First-principles data

tetragonal HgNa2S2 (space group I4/mmm) was studied in r2SCAN, where its theoretical band gap equals 1.96 eV. monoclinic ordered Hf0.5Zr0.5S2 (space group P2/m) was studied in HSE06+D3, where its theoretical band gap equals 1.80 eV.